Computed values

We ran HSE06-D3(BJ)//r²SCAN+rVV10 with a ωB97M-V cluster correction on the reaction H2 → H* + H* (dissociative adsorption) on clean α-quartz SiO2(0001) with its dangling bonds closed by Si-O-Si linkages (1.44 nm² supercell) (remark: r2SCAN+rVV10 missed its lab check on barriers; another bond may react more easily; may be largely strain) and found that its barrier height ΔE‡ referenced to the adsorbed reactant state is 3.20 eV, its ΔE‡ relative to separated reactants is 3.15 eV and its reverse barrier is 0.71 eV.